Computed values

compound, symmetry, system, functional, remark, result, experiment
tetragonal SrPbP, "P4/nmm, tetragonal", -, MACE-MPA-0 (machine-learned potential), without LO-TO splitting, highest zone-center phonon 286 cm-1, -
orthorhombic TiIn, "Pnma, orthorhombic", -, PBEsol, -, volume 18.7 Å³/atom, -
rhombohedral Fe7Ni, "R-3m, rhombohedral", -, PBEsol, -, magnetic moment 2.14 μB/atom, -
monoclinic Zr2CoNi, "P21/m, monoclinic", -, r²SCAN-L, -, density of states within about 0.2 eV of the Fermi level 0.858 states/eV per atom, -
tetragonal B2NP, "P-4m2, tetragonal", external pressure of 8 GPa, MS2, -, calculated band gap 0.75 eV, -
trigonal Mg5HgS2Te4, "P3m1, trigonal", -, LDA, -, electron effective mass 0.11 m_e, -
trigonal SnCdTe2, "P3m1, trigonal", -1.5% biaxial strain parallel to (0001), r2SCAN, -, calculated band gap 0.26 eV, -
cubic Cs2KMoI6, "Fm-3m, cubic", -, HSE06, -, volume 47.1 Å³/atom, -
cubic lead selenide (PbSe), "F-43m, cubic", -, LDA, -, highest zone-centre vibration of the computed cell 138.2 cm⁻¹, -
Nb3Ru, Immm, -, r2SCAN, -, electron-phonon coupling constant λ 0.337; electrons' mean free path at 300 K 10.90 nm, -
Sn2ZnN, C2/m, -, LDA, -, formation energy 0.23 eV/atom, -
orthorhombic YCoAl2, "Cmcm, orthorhombic", lattice parameters set to YCoIn2 values, r2SCAN, -, lowest optical phonon at the zone centre (negative if imaginary) 85.05 cm⁻¹, -
tetragonal CuZn2AlTe4, "I-42m, tetragonal", -, PET-OMat-S (machine-learned potential), -, bulk modulus 47 GPa, -
chalcopyrite ZnGeP2, I-42d, +2.25% shear strain between [100] and [001], HISS+SOC, -, calculated smallest direct gap 2.248 eV, "unstrained ZnGeP2 (chalcopyrite, I-42d): smallest direct gap = 2.37 eV (300 K, A transition, pseudodirect material)"
trigonal Cd3Zn3S2Se4, "P3m1, trigonal", -, AM05, -, volume 24.4 Å³/atom, -
monoclinic LaYTa2O8, "P2, monoclinic", -, LDA, -, electron effective mass 1.63 m_e, -